Simulation summary

amorphous InGaZnO4 (a-InGaZnO4), H atom (of a hydroxyl; nearest O at 0.971 and 2.20 Å; its O has Ga at 1.97 Å (which has 5 O), Ga at 2.09 Å (5 O), Zn at 2.35 Å (5 O)) at interstitial H (charge -1; as a hydroxyl; nearest metals Ga at 2.5 Å, Ga at 2.5 Å, Ga at 2.8 Å, Ga at 2.9 Å and In at 3.0 Å)
functional: LAK on r2SCAN geometries
remark: such values missed their lab check, which had only other elements; a learned potential made the glass; metals trap two of the electrons, and in HSE06 such forms are almost never as stable as charge +1; includes a lasting rearrangement of the glass
²H C_Q: 0.277 MHz
EFG asymmetry parameter η: 0.03